First-principles data

Al₂Se₃ (R3), +1.5% biaxial strain in the (0001) plane
functional: r2SCAN
strain perpendicular to the (0001) plane: -0.732 %

LaYGeI2 (R3m), +1% biaxial strain in the (0001) plane
functional: PBE+D3(BJ)
strain perpendicular to the (0001) plane: -0.728 %

LaPt2B (P6222), +1.5% biaxial strain in the (0001) plane
functional: PBE
strain perpendicular to the (0001) plane: -2.106 %

klockmannite CuSe (P63/mmc), +3% biaxial strain in the (0001) plane
functional: PBE
strain perpendicular to the (0001) plane: -1.122 %

ordered CdSe₀.₅Te₀.₅ (R3m), +2% biaxial strain in the (0001) plane
functional: PBE
strain perpendicular to the (0001) plane: -1.539 %

MoNa₂O₆Ti (R3), +1.5% biaxial strain in the (0001) plane
functional: PBEsol
strain perpendicular to the (0001) plane: -0.867 %

GeSeSn₃Te₃ (R3m), -1% biaxial strain in the (0001) plane
functional: PBEsol
strain perpendicular to the (0001) plane: 1.277 %

In3AlP4 (R3m), -1% biaxial strain in the (0001) plane
functional: PBEsol
strain perpendicular to the (0001) plane: 0.605 %

BiCd₂O₆Ta (R3̄), -3% biaxial strain in the (0001) plane
functional: PBE
strain perpendicular to the (0001) plane: 3.384 %

CIn₂Te (R3m), -2% biaxial strain in the (0001) plane
functional: PBEsol
strain perpendicular to the (0001) plane: 0.970 %

In3GaSe2S2 (P3m1), -1% biaxial strain in the (0001) plane
functional: PBE+D3(BJ)
strain perpendicular to the (0001) plane: 0.612 %

Mo₃ReS₄Se₄ (P3m1), +2% biaxial strain in the (0001) plane
functional: PBE+D3(BJ)
strain perpendicular to the (0001) plane: -1.100 %

CdSe₃Te₄Zn₆ (R3m), +3% biaxial strain in the (0001) plane
functional: r2SCAN
strain perpendicular to the (0001) plane: -1.786 %

ordered AlP₀.₃₇₅As₀.₆₂₅ (R3m), +1% biaxial strain in the (0001) plane
functional: PBEsol
strain perpendicular to the (0001) plane: -0.539 %

Hf2ZrTiSe8 (P-3m1), -2.4% biaxial strain in the (0001) plane
functional: r2SCAN+D3(BJ)
strain perpendicular to the (0001) plane: 1.068 %

S₈Sn₃Zr (R3̄m), +3% biaxial strain in the (0001) plane
functional: PBEsol
strain perpendicular to the (0001) plane: -1.427 %